[PET-OMat-S+D3(BJ) (machine-learned potential)] LiNaPb2Br5Cl (P1, triclinic): polycrystalline shear wave velocity = 1.227 km/s, elastic-constant Debye temperature TD = 132.3 K
[PET-OMat-S (machine-learned potential)] La2Pt2SiGe3 (Amm2): polycrystalline shear wave velocity = 2.142 km/s, elastic-constant Debye temperature TD = 258.2 K
[MACE-MPA-0 (machine-learned potential)] CaZrAsPO8 (Cm, monoclinic): polycrystalline shear wave velocity = 3.258 km/s, elastic-constant Debye temperature TD = 442.1 K
[PET-OMat-S (machine-learned potential)] VMoSi2Ge2 (Aem2): polycrystalline shear wave velocity = 4.284 km/s, elastic-constant Debye temperature TD = 581.5 K
[DFT (PBEsol)] Ga2AlAs3 (P31m, trigonal): polycrystalline shear wave velocity = 2.929 km/s, elastic-constant Debye temperature TD = 342.1 K
[DFT (PBEsol)] CsNaPtAs2 (Cmcm, orthorhombic): polycrystalline shear wave velocity = 1.554 km/s, elastic-constant Debye temperature TD = 172.2 K
[SevenNet-l3i5 (machine-learned potential)] Zn4SiGe3As8 (C2, monoclinic): polycrystalline shear wave velocity = 1.999 km/s, elastic-constant Debye temperature TD = 233.8 K
[MACE-MPA-0 (machine-learned potential)] Pd14BiPbAs4 (Cmmm, orthorhombic): polycrystalline shear wave velocity = 1.743 km/s, elastic-constant Debye temperature TD = 225.8 K
[Stillinger-Weber (force field)] ZnCd2Hg2Se2Te3 (Cm): polycrystalline shear wave velocity = 1.734 km/s, elastic-constant Debye temperature TD = 185.4 K
[PET-MAD-S 1.6 (machine-learned potential)] Ru6Al4SiGe (C2/m, monoclinic): polycrystalline shear wave velocity = 3.666 km/s, elastic-constant Debye temperature TD = 515.2 K
[PET-MAD-S 1.6 (machine-learned potential)] BaSnPbTe3 (C2/m, monoclinic): polycrystalline shear wave velocity = 1.779 km/s, elastic-constant Debye temperature TD = 176.9 K
[PET-OMAD-S (machine-learned potential)] Pd6CuAg3Sb2 (Cm, monoclinic): polycrystalline shear wave velocity = 1.946 km/s, elastic-constant Debye temperature TD = 260.2 K
[PET-MAD-S 1.6 (machine-learned potential)] Mg2Zr5ScRu4 (I4/mmm, tetragonal): polycrystalline shear wave velocity = 2.522 km/s, elastic-constant Debye temperature TD = 314.2 K
[PET-MAD-S 1.6 (machine-learned potential)] Pb6TeSe3Br4 (P1, triclinic): polycrystalline shear wave velocity = 1.084 km/s, elastic-constant Debye temperature TD = 108.3 K
[r2SCAN meta-GGA] Pd5AgAu2 (Cmmm, orthorhombic): polycrystalline shear wave velocity = 1.841 km/s, elastic-constant Debye temperature TD = 246.3 K
[PET-OMat-S (machine-learned potential)] Ir2PtAl2Co (I4/mmm, tetragonal): polycrystalline shear wave velocity = 2.270 km/s, elastic-constant Debye temperature TD = 316.8 K
[DFT (PBEsol)] FeRu3P4 (C2, monoclinic): polycrystalline shear wave velocity = 2.515 km/s, elastic-constant Debye temperature TD = 361.3 K
[PET-OMat-S (machine-learned potential)] Zr4Pd2BiSb5 (I-42m, tetragonal): polycrystalline shear wave velocity = 1.867 km/s, elastic-constant Debye temperature TD = 219.7 K
[DFT (PBEsol)] Cd2BiSbO6 (R3): polycrystalline shear wave velocity = 2.205 km/s, elastic-constant Debye temperature TD = 309.1 K
[r2SCAN meta-GGA] Y2TaNbN4O2 (Pm, monoclinic): polycrystalline shear wave velocity = 3.236 km/s, elastic-constant Debye temperature TD = 458.6 K
[SevenNet-0 (machine-learned potential)] CrZn3Ir5 (Imm2, orthorhombic): polycrystalline shear wave velocity = 1.438 km/s, elastic-constant Debye temperature TD = 201.4 K
[DFT (PBEsol)] Nb6Mo6Pb2SiGe (R3, rhombohedral): polycrystalline shear wave velocity = 3.129 km/s, elastic-constant Debye temperature TD = 407.9 K
[EAM (force field)] Fe6Co6NiPd (Amm2, orthorhombic): polycrystalline shear wave velocity = 2.639 km/s, elastic-constant Debye temperature TD = 390.2 K
[PET-OMat-S (machine-learned potential)] Hf3ZrW2Si6C12 (P31m): polycrystalline shear wave velocity = 3.048 km/s, elastic-constant Debye temperature TD = 435.8 K